Calculated properties

At the r2SCAN+rVV10 level, γ-In₂Se₃ shows a shear modulus μ of 14 GPa and a Young modulus of 35 GPa.

At the DFT (r2SCAN) level, CInV₂ [P6₃/mmc] shows a shear modulus μ of 112 GPa and a Young modulus of 274 GPa.

At the DFT (r2SCAN) level, Ba₂CuLa₄O₁₀Pt [Cmmm] shows a shear modulus μ of 53 GPa and a Young modulus of 139 GPa.

According to DFT (r2SCAN), ClCu₂Se [I4̄2d] has a shear modulus μ of 11 GPa and a Young modulus of 31 GPa.

According to r2SCAN+rVV10, Ga2SeO6 [P42/mnm] has a shear modulus μ of 112 GPa and a Young modulus of 288 GPa.

At the DFT (r2SCAN) level, Fe₂Ge₇Y₃ [Cmmm] shows a shear modulus μ of 42 GPa and a Young modulus of 109 GPa.

According to DFT (r2SCAN), CsN₂Nb [Fd3̄m] has a shear modulus μ of 34 GPa and a Young modulus of 91 GPa.

At the DFT (r2SCAN) level, FeLaO₆Te [P3̄1c] shows a shear modulus μ of 55 GPa and a Young modulus of 146 GPa.

At the DFT (r2SCAN) level, Mn2Pt5Ga [Pbam] shows a shear modulus μ of 74 GPa and a Young modulus of 198 GPa.

According to DFT (r2SCAN), HfPt₈ [I4/mmm] has a shear modulus μ of 87 GPa and a Young modulus of 234 GPa.

According to DFT (r2SCAN), IrLaMg₄ [P6̄2m] has a shear modulus μ of 25 GPa and a Young modulus of 64 GPa.

At the DFT (r2SCAN) level, Ca₄RhZn [C2/c] shows a shear modulus μ of 12 GPa and a Young modulus of 32 GPa.

At the r2SCAN+rVV10 level, SSiZr [P4/nmm] shows a shear modulus μ of 96 GPa and a Young modulus of 234 GPa.

According to DFT (r2SCAN), CoFeMn₂ [F4̄3m] has a shear modulus μ of 54 GPa and a Young modulus of 142 GPa.

At the DFT (r2SCAN) level, SnTe₂Y₃ [C2/c] shows a shear modulus μ of 37 GPa and a Young modulus of 92 GPa.

According to DFT (r2SCAN), Hf₄N₆Pr [Cmcm] has a shear modulus μ of 138 GPa and a Young modulus of 344 GPa.